Al(CH₃)Cl₂* → Al(CH₃)Cl* + Cl* on Al/Co-terminated CoAl(110) by harmonic transition-state theory on optB88-vdW//rev-vdW-DF2 (remark: the same calculation in rev-vdW-DF2 missed its lab check on barriers; the saddle is mainly another motion than the bond's breaking) → log10 k_f(200 °C) in s⁻¹ 12.1, log10 k_f(300 °C) in s⁻¹ 12.1, log10 k_f(400 °C) in s⁻¹ 12.1, 300 °C reverse rate constant per site at unit coverages, log10(k/s⁻¹) 9.2, log10 of the reactive sticking probability at 300 °C 0.0
bixbyite indium oxide, substitutional Mg on the In site, C2-symmetric In site, charge -1, no free-carrier scattering, 1e20 defects/cm³ by HSE06 (partly with r2SCAN force constants) + T-matrix and Boltzmann transport (remark: the same calculation in r2SCAN missed its lab check on dopants that give free carriers) → average phonon-defect scattering rate at 0.5 THz due to the mass difference only 0.0089 ns⁻¹, average phonon-defect scattering rate at 1 THz due to the mass difference only 0.13 ns⁻¹, average phonon-defect scattering rate at 1.5 THz due to the mass difference only 0.63 ns⁻¹, average phonon-defect scattering rate at 2 THz due to the mass difference only 1.9 ns⁻¹, average phonon-defect scattering rate at 3 THz due to the mass difference only 9.1 ns⁻¹, average phonon-defect scattering rate at 4 THz due to the mass difference only 32 ns⁻¹
aqueous [Ru(NCS)(H₂O)₅]²⁺ ion, octahedral, doublet, ligand bound by 1 N; ligand, in any protonation state: thiocyanate by ωB97M-V/SMD//B3LYP-D4 with no outer waters → Ru–N(ligand) WBI 0.65, smallest Wiberg bond order among the Ru–OH2 bonds 0.31, WBI_max(Ru–OH₂) 0.39
bare Ru(0001) surface, reaction Hf(NMe2)4 → C8H23HfN4* + H* (by C-H scission; Hf(NMe2)4 = tetrakis(dimethylamido)hafnium) at a full inhibitor layer of iodoethane (bound by EtI → C2H4* + I* + ½ H2; 2.5 per nm²), 1.57 nm² cell by r2SCAN+rVV10 → Bader partial charge on the reacting Ru atom in the transition-state structure 0.03 e, Bader partial charge on the reacting C atom in the transition-state structure 0.58 e, Bader partial charge on the reacting H atom in the transition-state structure -0.20 e
lutetium monosilicide (LuSi) (#63), jump of one host Si atom into a neighboring Si vacancy, 3.75 Å jump with fractional vector 0, 0, -1 by r2SCAN (remark: not checked against measurements) → migration energy E_m 3.45 eV
the reaction Ta((CH3)3CN)(N(CH3)2)(NH)* → Ta((CH3)3CN)(N(CH3)2)* + NH* on N-terminated ε-TaN(10-11) by rev-vdW-DF2 → transition-state Ta–N bond length for the bond being broken 2.54 Å, TS imaginary mode frequency with a frozen slab (absolute value) 60 cm^-1, net Bader charge on the adsorbate in the activated complex -0.43 e, ZPE correction to E_a,fwd -0.02 eV
silicon–potassium neutral-atom pair in isolation, lowest electronic state found, head-on collision, by centre-of-mass energy by scalar-relativistic r2SCAN (remark: not checked against measurements) → classical turning point at 1000 eV 0.4305 Å, classical turning point at 3000 eV 0.2675 Å
amorphous In-Ga-Zn oxide (In:Ga:Zn = 3:1:1), In atom (bonded to 6 O; 3.72 Å from the defect) at an O vacancy (charge 0; the missing O was bonded to 3 In; nearest metals In at 1.7 Å, In at 1.8 Å, In at 2.2 Å, In at 3.2 Å and Ga at 3.6 Å) by r2SCAN (remark: not checked against measurements; a learned potential made the glass; with the core hole its sign may differ) → initial-state In 1s core-level shift (CLS) from the mean In binding energy in the defect-free film -0.07 eV, ΔE_B(In 1s, initial state) with respect to the same site in the defect-free cell -0.01 eV
amorphous InGaZnO4, O atom (bonded to 2 In and 1 Ga; 3.96 Å from the defect) at an O vacancy holding one H (charge -1; as H on metal; the missing O was bonded to 2 Ga and 1 Zn; nearest metals Ga at 1.9 Å, Zn at 2.1 Å, Ga at 2.7 Å, Ga at 3.1 Å and Zn at 3.4 Å) by r2SCAN (remark: not checked against measurements; a learned potential made the glass; it may ionize in a larger cell; metals trap two of the electrons, and in HSE06 such forms are almost never as stable as charge +1; without the cell's charged background, about 0.2 eV higher per unit of positive charge; with the core hole its sign may differ) → initial-state O 1s core-level shift (CLS) from the mean O binding energy in the defect-free film -0.44 eV, ΔE_B(O 1s, initial state) with respect to the same site in the defect-free cell 0.03 eV
V_O defect in amorphous In-Ga-Zn oxide, In/Ga/Zn = 3/1/2, mean over samples by HISS + transition-state theory with r2SCAN prefactors (remark: a learned potential made the glass; not checked against measurements) → trap-limited defect diffusivity at 100 °C as log10(D in cm²/s), E_F at the CBM, trapping in charge state 0 -22.4, trap-limited defect diffusivity at 200 °C as log10(D in cm²/s), E_F at the CBM, trapping in charge state 0 -17.9, trap-limited defect diffusivity at 300 °C as log10(D in cm²/s), E_F at the CBM, trapping in charge state 0 -14.9, trap-limited defect diffusivity at 400 °C as log10(D in cm²/s), E_F at the CBM, trapping in charge state 0 -12.9
an isolated pair of neutral Sr and Ru atoms, lowest electronic state found by scalar-relativistic r2SCAN → highest occupied molecular orbital (HOMO) energy at r = 0.3 Å -1.32 eV, highest occupied molecular orbital (HOMO) energy at r = 0.35 Å -2.50 eV, highest occupied molecular orbital (HOMO) energy at r = 0.45 Å -3.05 eV, highest occupied molecular orbital (HOMO) energy at r = 0.5 Å -3.24 eV, highest occupied molecular orbital (HOMO) energy at r = 0.6 Å -3.29 eV, highest occupied molecular orbital (HOMO) energy at r = 0.7 Å -3.41 eV
amorphous Al₂O₃ surface with an OH density of 7.2 nm⁻², reaction O-H* + MoCl5 → O-MoCl4* + HCl at a full inhibitor layer of ethanol (bound by EtOH + OH* → C2H5O* + H2O; 5.4 per nm²), less one molecule per cell,, 1.11 nm² cell by rev-vdW-DF2//r2SCAN+rVV10 (remark: not checked against measurements; one patch of a glass that a learned potential made; the slab has a lower form) → reaction energy from the separated reactants to the separated products -0.44 eV
bulk ZrF4 (C2/c), etch reaction ZrF4(s) + TMEDA(g) → ZrF4(TMEDA)(g) (TMEDA = tetramethylethylenediamine) by RPBE//r2SCAN+rVV10 (remark: only r2SCAN+rVV10 has a lab check's verdict) → ΔE_overall per atom removed -0.52 eV
gas-phase ion-pair formation e⁻ + Hdmamp → CH3C(CH2)(CH3)OH⁺ (rearranged) + NMe2⁻ + e⁻, parent molecule: 1-dimethylamino-2-methyl-2-propanol by B2GP-PLYP-D3(BJ)//ωB97X-D3(BJ) (remark: not checked against measurements) → thermodynamic threshold energy at 0 K 8.66 eV
a shorted capacitor of wurtzite Al0.67Sc0.33N (0001) between MoO2-ended SrMoO3(001) electrodes, 8 cation planes thick, ordered alloy with zigzag chains of the rarer cation, cubic perovskite SrMoO3 strained to fit the film, single domain, polarity named as it started, at the interface that the polarization points toward by r2SCAN+rVV10 (remark: not checked against measurements; the film didn't stay uniform, so its phase and any polarization are only the starting ones; an electrode reconstructed; an interface reacted) → interfacial Sc–Mo contact density (Sc in the film, Mo in the electrode) 8.4 per nm², shortest contact distance between film Sc and electrode Mo atoms 2.57 Å, ⟨d⟩ of Sc(film)–Mo(electrode) contacts 3.06 Å, interfacial Sc–Sr contact density (Sc in the film, Sr in the electrode) 1.2 per nm², shortest contact distance between film Sc and electrode Sr atoms 3.93 Å, ⟨d⟩ of Sc(film)–Sr(electrode) contacts 3.93 Å
magnesium–argon neutral-atom pair in isolation, lowest electronic state found, spin-unrestricted by scalar-relativistic r2SCAN → ⟨S²⟩(R = 0.4 Å) 1.00, ⟨S²⟩(R = 0.45 Å) 2.34, ⟨S²⟩(R = 0.5 Å) 2.00, ⟨S²⟩(R = 0.6 Å) 2.00, ⟨S²⟩(R = 0.7 Å) 0.00, ⟨S²⟩(R = 0.8 Å) 0.00
4H-SiC(0001), with one H on each top Si atom, after replacing 6.1 H per nm² by F, 0.98 nm² cell by r2SCAN+rVV10 (remark: from a provisional projection; on the hexagonally stacked one of this polytype's two terraces) → initial mean ICOHP of intact Si–C backbonds, surface Si later bonded to 1 added F -7.02 eV, ⟨ICOHP⟩ of intact Si–C backbonds, after modification, surface Si with 1 added F -7.36 eV
A15 AlV₃ by optB88-vdW//rev-vdW-DF2 (remark: not checked against measurements; has imaginary modes) → G_f at 200 °C (harmonic phonon calculation) -0.135 eV/atom, G_f at 300 °C (harmonic phonon calculation) -0.137 eV/atom, G_f at 400 °C (harmonic phonon calculation) -0.139 eV/atom
gaseous CoH2⁻, triplet, anion of: cobalt dihydride by ωB97X-D3(BJ) → vibrational zero-point energy 0.249 eV
gaseous Si(NMe2)(OEt), name: (dimethylamido)(ethoxo)silicon by ωB97M-V//ωB97X-D3(BJ) (remark: not checked against measurements) → vertical IP 8.59 eV, adiabatic ionization potential 8.02 eV
polar orthorhombic (Pca21) HfO₂ with Eu on 12.5% of the cation sites and compensating vacancies on 3.12% of the O sites, stress-free, one quasi-random Hf28Eu4O62 cell by r2SCAN+rVV10 → V per cation 34.14 Å^3, ⟨δ_polar⟩ of the anions from fluorite sites 0.245 Å
gaseous RuCl2(CO)3, name: tricarbonyldichlororuthenium by PBE0-D3(BJ)//ωB97X-D3(BJ) (remark: not checked against measurements) → vertical IP 9.60 eV, adiabatic ionization potential 9.31 eV, EA (vertical) 2.34 eV, adiabatic electron affinity (EA_a) 2.81 eV, vertical detachment energy of the anion 3.24 eV
Be/O co-substituted zinc-blende AlN with cation-site Be and anion-site O fractions of 8.33% and 8.33% respectively, stress-free, one quasi-random Al44Be4N44O4 cell by HSE06 on r2SCAN+rVV10 geometries (remark: this method missed its lab check) → computed bandgap energy (counting any defect levels) 4.41 eV
surface reaction CHNC_ads → CH_ads + CN_ads over Ni(111) by harmonic transition-state theory on rev-vdW-DF2 (remark: this method missed its lab check on barriers) → log10 k_f(200 °C) in s⁻¹ 9.3, log10 k_f(300 °C) in s⁻¹ 10.0, log10 k_f(400 °C) in s⁻¹ 10.5, 300 °C reverse rate constant per site at unit coverages, log10(k/s⁻¹) 3.5